Computed values

crystal	case	functional	remark	work function Φ [eV]
Sn2SeTe3	sheet, on the lattice of W2SeTe3	r2SCAN meta-GGA	doubtful	5.17
TaSe2	2D slab, in-plane strain: +2.4%, biaxial	DFT (PBE)	-	5.47
CrPSe4	sheet	DFT-LDA	-	5.20
HfVSe4	sheet, on the lattice of HfVS4	DFT (PBE)	-	5.12
Pd2SeTe	2D slab	HSE06 hybrid DFT	doubtful: this k-mesh is coarse for a metal	4.89
ZrSnSe4	2D slab, in-plane uniaxial ε = +2%, ⊥ shortest lattice translation, other dimensions kept constant	DFT (PBE)	-	5.84
Hf2VSe6	sheet, -1% biaxial strain in its plane	WC	-	5.47
TiVPbS6	2D slab, lattice fixed to that of TiVSnS6	DFT (PBE)	-	5.75
YCl	2D slab	DFT (PBEsol)	-	4.73
NbWS4	2D slab, in-plane strain: +3%, biaxial	r2SCAN meta-GGA	-	6.13
TaPbSe2S2	2D slab	DFT (PBE)	doubtful	5.51
ZrSeTe	2D slab	DFT (PBEsol)	-	4.93